K2TlGaSe6 [Cm] | DFT-r2SCAN | volumetric mass density: 4.635 g cm⁻³ | mean NN distance: 2.711 Å | unit-cell edge length a: 10.35 Å | length of lattice vector b: 7.575 Å | c-axis lattice parameter: 7.591 Å | lattice parameter β (conventional cell): 95.70 deg
AlBNP [Pmc21] | r²SCAN0 | calculated direct gap Eg,dir: 2.783 eV